formula, symmetry, case, method, remark, result
GaAuZr, -, "thin (11-20)-oriented layer, about 9 Å thick, with Zn for the outermost Au", GGA-PBEsol, -, density of states within about 0.2 eV of the Fermi level 0.809 states/eV per atom
InHg2AgS4, "I-42m, No. 121", "neutral Kr in an interstitial position, 32-atom cell", HSE, -, calculated widest gap near the Fermi level 1.011 eV; calculated gap between filled and empty levels 1.011 eV
CuLa3, "P4/mmm, No. 123", -, SevenNet-l3i5 (machine-learned potential), doubtful: it relaxed to a cell whose proportions differ from the given one's by over 8%, elastic constant C44 6.90 GPa; Poisson's ratio (Hill average) 0.388; longitudinal speed of sound in a polycrystal 2.690 km/s; transverse speed of sound in a polycrystal 1.152 km/s; elastic Debye temperature 123.2 K
InZr2C, "R-3m, No. 166", "neutral B in an interstitial position, 52-atom cell", HSE, -, density of states within about 0.4 eV of the Fermi level 0.256 states/eV per atom
Ru5WSi4, "P4/mmm, No. 123", "Pd on the Ru site (8-fold site), 20% Pd", r²SCAN, -, lattice constant a 2.883 Å; lattice constant c 15.78 Å; mean distance from the doped site to its 8 nearest neighbours 2.639 Å; change in volume per atom 2.511 %
A15 Ti3Ir, Pm-3n, "Mg substituting for Ir, 12.5% Mg", r²SCAN, -, density of states within about 0.4 eV of the Fermi level 1.266 states/eV per atom
CoRu3Sc4, "I4/mmm, No. 139", -, r²SCAN+rVV10, doubtful: it includes the strain energy of another functional's geometry, formation energy -0.50 eV/atom
Pd6Y2Sb3, "P31m, No. 157", "In on the Sb site, 1 in 9", HSE, -, density of states within about 0.4 eV of the Fermi level 0.341 states/eV per atom
Mg3Y3IrCuZn, P3, "neutral Mg vacancy, 27-atom cell, from the pure elements", vdW-DF-C09, doubtful: it includes the strain energy of another functional's geometry, formation energy 1.90 eV
Cu2CoBr4, I-42m, "(101) surface, 14.8 Å film", r²SCAN+rVV10, -, net magnetic moment 0.43 μB/atom
PtMg2BaSi, "I4mm, No. 107", "neutral Si self-interstitial, 25-atom cell, from the pure elements", GGA-PBEsol, -, formation energy 0.67 eV
Zr4Mg3(101), "I4/mmm, No. 139", 9.1 Å film, HSEsol, -, calculated band gap 0.00 eV
Ru2Mg2P, "C2/m, No. 12", "neutral O in an interstitial position, 30-atom cell, from the pure elements", r²SCAN, -, formation energy -2.30 eV
Ni2Mo, "P6/mmm, No. 191", "Pt on the Ni site, 1 in 24", r²SCAN, -, density of states within about 0.4 eV of the Fermi level 1.054 states/eV per atom
Ta2HfTe6, "C2/m, No. 12", -, optPBE-vdW, -, formation energy -0.47 eV/atom
CuTiHf(110), "I4mm, No. 107", 6.4 Å film, HSE, -, density of states within about 0.2 eV of the Fermi level 0.981 states/eV per atom